According to DFT (r2SCAN), the (301) surface of tetragonal zircon BiVO4 in I41/amd has a surface energy of 0.5 J/m².
At the DFT (r2SCAN) level, Y4Hf4N9(103) surface in Immm shows a surface energy of 1.3 J/m².
At the r²SCAN+rVV10 level, Cs7Zn12GaSe16(110) surface in P1 shows a surface energy of 0.4 J/m².
According to DFT (r2SCAN), the (112) surface of Hf2GaAl in I41md has a surface energy of 1.8 J/m².